First-principles data

AuLiSe4 in P21/m, no. 11 / hybrid DFT (HSE06) / theoretical band gap 0.97 eV
Ni9Ga7 in Pm-3m / DFT (r2SCAN) / magnetic moment per atom 0.00 μ_B/atom